DFT results

α-cristobalite SiO2(101) with 4.9 single silanols per nm², band of the bend of OH bonded to Ge (the higher in wavenumber of 2 such; one mode per cell) at the reacting site after the step Ge-O-H* + HfCl4 → Ge-O-HfCl3* + HCl (earlier: GeCl4 binds at O-H and loses Cl as HCl, then H2O replaces the grafted group's Cl with OH, releasing HCl (three times)), 1.6 nm² cell / rev-vdW-DF2 (remark: not checked against measurements; the product may have lower forms) / infrared intensity per cell for polarization perpendicular to the surface: 9.7 km/mol
H-saturated Si(100)-2×1 (two H per dimer, one on each Si), band of the Si-H stretch of SiH bonded to three Si (2 modes per cell) at the reacting site after the step Si-H* + CoCp2 → Si-C5H5* + CoH(C5H5), cell area 1.2 nm² / rev-vdW-DF2 (remark: not checked against measurements; the product may have lower forms) / infrared intensity per cell for polarization perpendicular to the surface: 22 km/mol